crystal  symmetry  system  functional  remark  result
orthorhombic Nb4Cu  No. 69  -  HSE06 hybrid DFT  without LO-TO splitting  top optical phonon 212 cm-1
β1-Cu3Al  -  +1% uniaxial strain along [001]  DFT-LDA  -  density of states within about 0.2 eV of the Fermi level 0.255 states/eV per atom; mean Fermi velocity 12.19 10⁵ m/s